Computed values

formula; system; method; remark; result
Ge-Si bond oxidation by H₂O₂ + F⁻ (aqueous, SiGe cluster model GeH(SiH₃)(OH)-SiH₃); 3 further explicit waters, etchant at 1 mol/L, its parts already together, multistep oxidation; r²SCAN-D4/SMD//B3LYP-D4; "this method missed its lab check; the change with temperature is unreliable; ωB97M-V's barriers for Ge and SiGe are far above those from measured etch rates"; log10 of the reaction rate per bond in 1/s from the Eyring equation at 80 °C with the preassociated etchant complex at 1 M 2.6
Ge–Ge bond oxidation in GeH₂(GeH₃)-GeH₃ (a germanium cluster model) by H₂O₂ in aqueous solution; 3 further explicit waters, etchant at 1 mol/L, one-step oxidation; r²SCAN-D4/SMD//B3LYP-D4; "this method missed its lab check; the change with temperature is unreliable; another saddle is lower in this method; ωB97M-V's barriers for Ge and SiGe are far above those from measured etch rates"; log10 of the Eyring rate constant per bond (s⁻¹) at 80 °C and 1 M etchant -9.3
Si–N bond-breaking reaction of Si(OH)₃-NHSi(OH)₃ (a cluster representing silicon nitride) with F⁻ and NH₄⁺ in water; 3 further explicit waters, etchant at 1 mol/L, its parts already together, associative path; LC-ωPBE-D3(BJ)/SMD//B3LYP-D4; "this method missed its lab check; the change with temperature is unreliable; ωB97M-V's Si-N barriers are far below those from measured etch rates"; log10 of the reaction rate per bond in 1/s from the Eyring equation at 80 °C with the preassociated etchant complex at 1 M 5.2
aqueous reaction SiF₃-NHSiH₃ + HF₂⁻ (Si–N scission, SiN_x cluster model); 4 further explicit waters, etchant at 1 mol/L, associative path; PBE0-D3(BJ)/SMD//B3LYP-D4; "this method missed its lab check; the change with temperature is unreliable; ωB97M-V's Si-N barriers are far below those from measured etch rates"; log10 of the Eyring rate constant per bond (s⁻¹) at 80 °C and 1 M etchant 7.3
aqueous-phase reaction of OH⁻ with SiF₃-Si(SiH₃)₃ (Si cluster model) that breaks the Si-Si bond; 3 further explicit waters, etchant at 1 mol/L, associative path; r²SCAN-D4/SMD//B3LYP-D4; "this method missed its lab check; the change with temperature is unreliable"; log10 of the Eyring rate constant per bond (s⁻¹) at 80 °C and 1 M etchant 6.5
the aqueous cleavage of the Ti-N bond of TiF3-NH2 (a cluster model of the oxidised surface of a nitride of Ti) by H2O2 (keeping its O-O bond); 3 further explicit waters, etchant at 1 mol/L, a path on which the metal first binds the new group; ωB97M-V/C-PCM//B3LYP-D4; "this method missed its lab check; the change with temperature is unreliable; the metal has fewer neighbors than in many solids, so may react far more easily than its film; the metal may hold too few waters; ωB97M-V's barriers on metals are below measured ones"; log10 of the Eyring rate constant per bond (s⁻¹) at 80 °C and 1 M etchant 6.9
Ge–Si bond cleavage in GeH₃-SiH₃ (a cluster model of SiGe) by aqueous F⁻ in the presence of NH₄⁺; 3 further explicit waters, etchant at 1 mol/L, its parts already together, direct path with no adduct; ωB97M-V/C-PCM//B3LYP-D4; "this method missed its lab check; the change with temperature is unreliable; rough, as its top isn't a saddle; ωB97M-V's barriers for Ge and SiGe are far above those from measured etch rates"; log10 of the reaction rate per bond in 1/s from the Eyring equation at 80 °C with the preassociated etchant complex at 1 M -14.0
Ge–O rupture in Ge(GeH₃)₂(OH)–OGeH₃ by OH⁻ in aqueous medium (cluster model, native GeOx); 3 further explicit waters, etchant at 1 mol/L, associative path; ωB97M-V/C-PCM//B3LYP-D4; "this method missed its lab check; the change with temperature is unreliable"; log10 of the Eyring rate constant per bond (s⁻¹) at 80 °C and 1 M etchant 6.2
breaking of the Si-N bond in a cluster model of SiCN, SiF₃-N(CH₃)₂, on reaction with F⁻ in the aqueous phase; 3 further explicit waters, etchant at 1 mol/L, associative path; r²SCAN-D4/SMD//B3LYP-D4; "this method missed its lab check; the change with temperature is unreliable; rough, as its top isn't a saddle; ωB97M-V's Si-N barriers are far below those from measured etch rates"; log10 of the Eyring rate constant per bond (s⁻¹) at 80 °C and 1 M etchant 6.1
aqueous cleavage of the Si-O bond of Si(OSiH3)2(O⁻)-OSiH3 (a cluster model of SiO2 in an alkali) by water (helped by H3PO4); 3 further explicit waters, etchant at 1 mol/L, associative path; LC-ωPBE-D3(BJ)/SMD//B3LYP-D4; "this method missed its lab check; the change with temperature is unreliable"; "log10 of the Eyring rate constant per bond (s⁻¹) at 80 °C and 1 M etchant 4.6; log10 of the Eyring rate constant per bond (s⁻¹) at 160 °C and 1 M etchant 5.9"
aqueous Al-Sb scission with HBr as the etching species (AlCl₂(H₂O)-SbH₂ cluster for AlSb); 3 further explicit waters, etchant at 1 mol/L, its parts already together, direct path with no adduct; r²SCAN-D4/SMD//B3LYP-D4; "this method missed its lab check; the change with temperature is unreliable; the metal has fewer neighbors than in many solids, so may react far more easily than its film; the metal may hold too few waters; ωB97M-V's barriers on metals are below measured ones"; log10 of the reaction rate per bond in 1/s from the Eyring equation at 80 °C with the preassociated etchant complex at 1 M 4.7
Si-O bond-breaking step in wet etching of low-k SiCOH (modeled by the Si(CH₃)(OH)₂-OSiH₃ cluster) by aqueous OH⁻; 2 further explicit waters, etchant at 1 mol/L, associative path; LC-ωPBE-D3(BJ)/SMD//B3LYP-D4; "this method missed its lab check; the change with temperature is unreliable"; log10 of the Eyring rate constant per bond (s⁻¹) at 80 °C and 1 M etchant 4.0
the aqueous cleavage of the Sn-O bond of Sn(OH)3-OSn(OH)3 (a cluster model of SnO2) by HF; 1 further explicit water, etchant at 1 mol/L, a path on which the metal first binds the new group; ωB97M-V/C-PCM//B3LYP-D4; "this method missed its lab check; the change with temperature is unreliable; the metal has fewer neighbors than in many solids, so may react far more easily than its film; the metal may hold too few waters; ωB97M-V's barriers on metals are below measured ones; forms with a further bridge, which can be much lower, were left out"; log10 of the Eyring rate constant per bond (s⁻¹) at 80 °C and 1 M etchant 3.2
H₃O⁺-assisted cleavage of the Si–N bond of Si(NHSiH₃)₃-NH₂ (a Si3N4 model cluster) by H₃PO₄ in water; 3 further explicit waters, etchant at 1 mol/L, its parts already together, associative path; PBE0-D3(BJ)/SMD//B3LYP-D4; "this method missed its lab check; the change with temperature is unreliable; ωB97M-V's Si-N barriers are far below those from measured etch rates"; log10 of the reaction rate per bond in 1/s from the Eyring equation at 160 °C with the preassociated etchant complex at 1 M 9.7
aqueous cleavage of the Ga-O bond of Ga(OH)2(H2O)-OZn(OH)(H2O)2 (a cluster model of an oxide of In, Ga, Zn or Sn, such as IGZO or ITO) by OH⁻; 3 further explicit waters, etchant at 1 mol/L, hydrolysis; ωB97M-V/C-PCM//B3LYP-D4; "this method missed its lab check; the change with temperature is unreliable; the metal has fewer neighbors than in many solids, so may react far more easily than its film; the metal may hold too few waters; ωB97M-V's barriers on metals are below measured ones; forms with a further bridge, which can be much lower, were left out"; log10 of the Eyring rate constant per bond (s⁻¹) at 80 °C and 1 M etchant 8.8
the aqueous oxidation of the Ge-Ge bond of GeH2(GeH3)-GeH3 (a cluster model of germanium) by Br2; 3 further explicit waters, etchant at 1 mol/L, one-step oxidation; LC-ωPBE-D3(BJ)/SMD//B3LYP-D4; "this method missed its lab check; the change with temperature is unreliable; ωB97M-V's barriers for Ge and SiGe are far above those from measured etch rates"; log10 of the Eyring rate constant per bond (s⁻¹) at 80 °C and 1 M etchant -6.1
Si–O bond cleavage in Si(OH)F₂-OSiH₃ (a cluster model of SiO₂) by OH⁻ in aqueous solution; no further explicit waters, etchant at 1 mol/L, associative path; PBE0-D3(BJ)/SMD//B3LYP-D4; "this method missed its lab check; the change with temperature is unreliable; with so few waters the barrier may be far off"; log10 of the Eyring rate constant per bond (s⁻¹) at 80 °C and 1 M etchant 1.6
Si-Si bond oxidation by H₂O₂ in water (silicon cluster model Si(OH)₃-SiH₂F); 3 further explicit waters, etchant at 1 mol/L, multistep oxidation; r²SCAN-D4/SMD//B3LYP-D4; "this method missed its lab check; the change with temperature is unreliable"; log10 of the Eyring rate constant per bond (s⁻¹) at 80 °C and 1 M etchant 6.9
aqueous HF₂⁻ attack on the Si-H bond of the silicon native oxide model cluster Si(OSiH₃)(SiH₃)₂-H in the presence of NH₄⁺; 3 further explicit waters, etchant at 1 mol/L, its parts already together, associative path; ωB97M-V/C-PCM//B3LYP-D4; "this method missed its lab check; the change with temperature is unreliable"; log10 of the reaction rate per bond in 1/s from the Eyring equation at 80 °C with the preassociated etchant complex at 1 M 0.8
aqueous In-P scission with HF as the etching species (In(OH)₂(H₂O)-PH₂ cluster for InP); 1 further explicit water, etchant at 1 mol/L, a path on which the metal first binds the new group; ωB97M-V/C-PCM//B3LYP-D4; "this method missed its lab check; the change with temperature is unreliable; the metal has fewer neighbors than in many solids, so may react far more easily than its film; the metal may hold too few waters; ωB97M-V's barriers on metals are below measured ones"; log10 of the Eyring rate constant per bond (s⁻¹) at 80 °C and 1 M etchant -2.0
the aqueous cleavage of the Si-N bond of Si(OH)2F-NHSiH3 (a cluster model of silicon nitride) by F⁻ with NH4⁺; 3 further explicit waters, etchant at 1 mol/L, its parts already together, associative path; LC-ωPBE-D3(BJ)/SMD//B3LYP-D4; "this method missed its lab check; the change with temperature is unreliable; ωB97M-V's Si-N barriers are far below those from measured etch rates"; log10 of the reaction rate per bond in 1/s from the Eyring equation at 80 °C with the preassociated etchant complex at 1 M 7.0
aqueous Al-N scission with HF as the etching species (Al(OH)₂(H₂O)-NH₂ cluster for AlN); 3 further explicit waters, etchant at 1 mol/L, a path on which the metal first binds the new group; DLPNO-CCSD(T)/CBS//B3LYP-D4 plus ωB97M-V/SMD solvation; "this method missed its lab check; the change with temperature is unreliable; the metal has fewer neighbors than in many solids, so may react far more easily than its film; the metal may hold too few waters; ωB97M-V's barriers on metals are below measured ones"; log10 of the Eyring rate constant per bond (s⁻¹) at 80 °C and 1 M etchant 7.0
the aqueous cleavage of the Ge-H bond of Ge(SiH3)3-H (a cluster model of SiGe) by NH2O⁻; 3 further explicit waters, etchant at 1 mol/L, associative path; PBE0-D3(BJ)/SMD//B3LYP-D4; "this method missed its lab check; the change with temperature is unreliable; ωB97M-V's barriers for Ge and SiGe are far above those from measured etch rates"; log10 of the Eyring rate constant per bond (s⁻¹) at 80 °C and 1 M etchant -7.3
the aqueous oxidation of the Ge-Ge bond of GeH(GeH3)2-GeH3 (a cluster model of germanium) by H2O2 with NH3; 3 further explicit waters, etchant at 1 mol/L, its parts already together, one-step oxidation; LC-ωPBE-D3(BJ)/SMD//B3LYP-D4; "this method missed its lab check; the change with temperature is unreliable; ωB97M-V's barriers for Ge and SiGe are far above those from measured etch rates"; log10 of the reaction rate per bond in 1/s from the Eyring equation at 80 °C with the preassociated etchant complex at 1 M -13.8